DFT results

At the r2SCAN level, the (100) surface of Pt2PdNi6 (space group P42/mnm) (7.7 Å film) shows a surface energy σ of 2.26 J/m^2.

According to LDA, the CuNiSc (110) surface (space group I4mm, #107) (slab thickness = 11.3 Å) (remark: doubtful: it includes the strain energy of another functional's geometry) has a surface energy σ of 1.53 J/m^2.

According to BEEF-vdW, the Ni4Co2Zr (101) surface (space group I4/mmm, #139) (slab thickness = 11.0 Å) (remark: doubtful: it includes the strain energy of another functional's geometry) has a surface energy σ of 2.19 J/m^2.

According to PET-MAD-S 1.6 (machine-learned potential), the Mo5W4Nb (101) surface (space group P4/mmm, #123) (slab thickness = 9.3 Å) has a surface energy σ of 3.54 J/m^2.

According to r2SCAN+SOC, the In2Te (010) surface (space group Cmcm, #63) (slab thickness = 19.4 Å) has a surface energy σ of 0.33 J/m^2.

At the r2SCAN level, the (311) surface of VRh3 (space group Pm-3m) (6.8 Å film) shows a surface energy σ of 2.82 J/m^2.

According to LDA, the theta-Ga2Cu (001) surface (slab thickness = 5.8 Å) has a surface energy σ of 1.13 J/m^2.

According to PBEsol, the NiCoSi2 (100) surface (space group P2_1, #4) (slab thickness = 4.4 Å) has a surface energy σ of 1.61 J/m^2.

At the PBEsol level, the (001) surface of LaScO3 (space group P21/m) (19.2 Å film) shows a surface energy σ of 0.63 J/m^2.

According to r2SCAN, the HfLaAs2 (11-20) surface (space group R-3m, #166) (slab thickness = 10.0 Å) has a surface energy σ of 1.25 J/m^2.

At the LDA level, the Rh2Sc3 (0001) surface (space group P-3m1, #164) (slab thickness = 11.0 Å) (remark: doubtful: it includes the strain energy of another functional's geometry) shows a surface energy σ of 1.13 J/m^2.

According to r2SCAN, the IrNb8 (100) surface (space group I4/mmm, #139) (slab thickness = 19.4 Å) has a surface energy σ of 2.89 J/m^2.